Simulation summary

- diamond-cubic germanium (space group #227), Y_Ge defect, at the measured lattice, charge 0, spin 1/2, about C3v symmetry, nucleus: Ge with 3 Ge at 2.41 to 2.61 Å and 1 Y at 2.69 Å, 3.51 Å from the atom with the most spin, mean of 3 alike: DD-PBE0 on HSE06 geometries (remark: this charge is never the stable one; probably depends on the cell's size; sensitive to the k-mesh; the isotropic part lacks core polarization) isotropic component of the germanium-73 hyperfine tensor -16.9 MHz, anisotropic ⁷³Ge hyperfine coupling constant b (A∥ = a + 2b) -2.45 MHz
- argutite (germania), nearest-neighbor N_O–Vac_O pair, charge 0, spin 1/2, about C2v symmetry, nucleus: Ge with 6 O at 1.87 to 1.92 Å, 5.33 Å from the atom with the most spin, mean of 4 alike: DD-PBE0 on HSE06 geometries (remark: this charge is never the stable one; the isotropic part lacks core polarization) isotropic component of the germanium-73 hyperfine tensor -9.93 MHz, anisotropic ⁷³Ge hyperfine coupling constant b (A∥ = a + 2b) -0.11 MHz